Formula	Space group	Case	Method	Remark	Result
FeGeOSe	Pca2_1	-	PBEsol+DMFT	not the ground state	largest persistent d-electron local moment in the paramagnet 3.803 Bohr magnetons; max. d-shell μ_inst 3.833 Bohr magnetons
Co2Ag2Cu	-	(001) thin film, about 11 Å thick, orientation given in the ordered crystal's axes, with ruthenium in place of the outermost silver	PBEsol+DMFT	-	largest persistent d-electron local moment in the paramagnet 1.074 Bohr magnetons; max. d-shell μ_inst 1.682 Bohr magnetons; quasiparticle mass renormalisation 2.288
Fe2CoGe	F-43m	Ga_Co center, substitution level 1/8	PBEsol+DMFT	-	largest persistent d-electron local moment in the paramagnet 2.459 Bohr magnetons; max. d-shell μ_inst 2.681 Bohr magnetons
Cu4O3	I4_1/amd	-	PBEsol+DMFT	-	largest persistent d-electron local moment in the paramagnet 0.840 Bohr magnetons; max. d-shell μ_inst 0.944 Bohr magnetons
WNi14Ga	P4/mmm	-	PBEsol+DMFT	-	largest persistent d-electron local moment in the paramagnet 0.412 Bohr magnetons; max. d-shell μ_inst 1.049 Bohr magnetons
MnFeAl2(110) surface	Cmcm	4.1 Å thick layer	PBEsol+DMFT	-	largest persistent d-electron local moment in the paramagnet 3.083 Bohr magnetons; max. d-shell μ_inst 3.315 Bohr magnetons
NaAg3TiTe4	P-43m	Hg_Ag center, substitution level 1/12	PBEsol+DMFT	-	largest persistent d-electron local moment in the paramagnet 0.464 Bohr magnetons; max. d-shell μ_inst 1.599 Bohr magnetons
Hf9Ta2NbO3	P-3m1	-	PBEsol+DMFT	-	largest persistent d-electron local moment in the paramagnet 0.135 Bohr magnetons; max. d-shell μ_inst 1.749 Bohr magnetons; quasiparticle mass renormalisation 1.018